[rMS-RPBEl] MoVTa, slab cut parallel to the (100) plane, ~8 Å thick, indexed on the ordered crystal's axes, outermost V replaced by Ti: work function = 3.58 eV
[GAM] BiPtSb [P213, cubic], (001) facet, 6.6 Å slab: work function = 4.19 eV